Simulation summary

compound & case & theory & remark & result \\
\hline
Si(111) with a full layer of H, one on each top Si atom & etch step (*Si)SiCl3 + Cl(g) → *Si• + SiCl4(g) (Cl• breaking the last Si-Si back bond), surface unit cell of 1.15 nm² & r2SCAN+rVV10 & not checked against measurements; without the halogen atom's spin-orbit coupling & adsorption energy before reaction (negative if bound) -0.33 eV; reaction energy (from the separated reactants to the separated products) -1.63 eV; reaction energy (from the separated reactants to the adsorbed products, before desorption) -1.94 eV \\
SiO$_2$(0001) (α-quartz) with a surface hydroxyl density of 9.7 nm⁻² in the form of geminal silanols & etch step (*O)2Si(OH)2 + FNO(g) → (*O)2SiF(OH) + OH(NO)(g) (FNO replacing OH), surface unit cell of 1.44 nm² & ωB97M-V//r2SCAN+rVV10 & not checked against measurements & adsorption energy before reaction (negative if bound) -0.28 eV; reaction energy (from the separated reactants to the separated products) -0.23 eV; reaction energy (from the separated reactants to the separated products, at the best site found) -0.32 eV; reaction energy (from the separated reactants to the adsorbed products, before desorption) -0.58 eV; desorption energy of the gaseous product 0.35 eV \\
adsorbate-free Si-terminated Ge(001) surface with 2×1 periodicity & reaction SiH2Cl2(g) → SiHCl2* + H* (dissociative adsorption) at the two atoms of one dimer (bare Si and bare Si), surface cell area 2.56 nm² & HSE06-D3(BJ)//r2SCAN+rVV10 & not checked against measurements & adsorption energy before reaction (negative if bound) -0.63 eV; reaction energy (from the separated reactants to the product) -2.49 eV \\
(110)-oriented germanium in which every top surface atom carries one H atom & etch step (*Ge)(*GeH)2GeH + H2(g) → (*Ge)(*GeH)GeH2 + *GeH2 (H2 breaking the Ge-Ge chain bond), 1.36 nm² supercell & HSE06-D3(BJ)//r2SCAN+rVV10 with a ωB97M-V cluster correction & not checked against measurements & adsorption energy before reaction (negative if bound) -0.04 eV; reaction energy (from the separated reactants to the product) 0.83 eV \\